Computed values

When Ti5C4As (P63/mmc) is calculated with r²SCAN, the calculated density is 5.30 g/cm³, the energy above the convex hull of competing phases is 5 meV atom⁻¹, the cohesive energy Ec is 6.67 eV per atom and the Fermi-level density of states is 0.46 per eV per atom.
When orthorhombic La4Co3Si3 (#38) is calculated with r²SCAN, the bulk modulus K is 48 GPa.
We ran r²SCAN+U on K4Sr4BiV3O16 (P1) and found that its heat of formation is -2.56 eV per atom.
When Mg4ZnO5 (I4/m) is calculated with HSE06 with spin-orbit coupling where it matters, at 300 K, the electron density-of-states effective mass (HSE06) is 0.35 m_e.
When Mo2Al3Si (C2) is calculated with r²SCAN, the average volume per atom is 14.6 Å³/atom.
We ran r²SCAN on rocksalt MgSe (#225) and found that its average volume per atom is 20.5 Å³/atom.
We ran HSE on Cs5B2C4 (C2221) and found that its calculated band gap Eg is 0.00 eV.
When monoclinic Sn(SO4)F2 (#14) is calculated with HSE, the calculated band gap Eg is 5.97 eV.
When the (10-10) face of rhombohedral Ca2Ag17 (#166) is calculated with r²SCAN, the specific surface energy is 0.90 J m⁻².
When the (10-14) face of rhombohedral TiVC2 (#166) is calculated with the study of adsorption in HSE06+D4 (starting from r²SCAN's structures), the energy of adsorption of oxygen from D4-corrected HSE06 is 0.30 eV.
We ran r²SCAN on the (02-21) face of β-TeO3 and found that its specific surface energy is 1.45 J m⁻².
We ran r²SCAN+rVV10 on orthorhombic CaY2HfSe6 (#31) and found that its bulk modulus K is 73 GPa.
When orthorhombic Hf5B6 (#65) is calculated with r²SCAN, the bulk modulus K is 215 GPa.
When tetragonal K2Zn7Sn2As8 (#137) is calculated with HSE, the calculated minimum direct band gap is 0.44 eV.
When triclinic Au8WTcSb6F48 (#2) is calculated with r²SCAN+rVV10 (remark: the magnetic order is undecided), the maximum magnetic moment on an individual atom is 1.69 μ_B, the μ0M is 0.04 T and the FM stabilisation energy against the most favourable competing order is 0.0 meV per magnetic atom.
When orthorhombic Mg7Co2O9 (#65) is calculated with r²SCAN+U, the bulk modulus K is 173 GPa.
We ran r²SCAN+rVV10 on rhombohedral SrMgTe2 (#166) and found that its magnetic moment is 0.00 Bohr magnetons per atom.
When cubic BiMg3I3 (#214) is calculated with r²SCAN+rVV10, the magnetic moment is 0.00 Bohr magnetons per atom.
We ran r²SCANh on monoclinic Ca10Ti9H4O26 (#6) and found that its calculated band gap Eg is 3.14 eV.
We ran r²SCAN on the (201) face of orthorhombic WP3 (#62) and found that its specific surface energy is 1.11 J m⁻².
Experiment gives WO3 (monoclinic, P21/c) a band gap of 2.8 eV. When monoclinic WO3 (#14) is calculated with r²SCAN+U, the calculated minimum direct band gap is 3.31 eV.
We ran r²SCAN on hexagonal RbCdAs (#194) and found that its bulk modulus K is 29 GPa.
We ran r²SCAN on tetragonal TaIr7 (#123) and found that its magnetic moment is 0.00 Bohr magnetons per atom.
We ran the study of doping limits (r²SCAN+rVV10, against HSE06's band edges) on monoclinic TlDyP2Se6 (#4) and found that its upper limit of the Fermi level under n-type doping, measured down from the CBM is 0.93 eV and its p-type dopability limit above the valence band edge is -0.30 eV.